Simulation summary

With r2SCAN+rVV10, we obtain for a free-standing (100) film of 6 cation layers cut from antipolar orthorhombic (Pbca) HfO2 (indexed on a 10.0 × 5.2 × 5.0 Å cell, with 1 × (O replaced by NH) on each face per 26 Å² cell) (remark: not checked against measurements) an in-plane cation–anion polar displacement magnitude δ∥ at the film center of 0.057 Å and a mid-film cation–anion polar displacement (out-of-plane magnitude) of 0.000 Å. With r2SCAN+rVV10, we obtain for an isolated TiO2(001) slab of 3 cation planes built from the α-PbO2-like Pbcn phase (indexed with a = 4.5 Å, b = 5.5 Å, c = 4.9 Å, no adsorbates) (remark: not checked against measurements) an in-plane cation–anion polar displacement magnitude δ∥ at the film center of 0.040 Å and a mid-film cation–anion polar displacement (out-of-plane magnitude) of 0.000 Å. Calculations on a t-Hf0.5Zr0.5O2 (112) slab in vacuum (P42/nmc, 8 cation layers) (+1.5% equibiaxial strain, adsorbate-free, plane-by-plane Hf/Zr alternation, hkl relative to a 3.6 × 3.6 × 5.2 Å cell) with r2SCAN+rVV10 (remark: not checked against measurements; it may have no barrier to the lower form; only metastable) yield an in-plane cation–anion polar displacement magnitude δ∥ at the film center of 0.098 Å and a mid-film cation–anion polar displacement (out-of-plane magnitude) of 0.000 Å.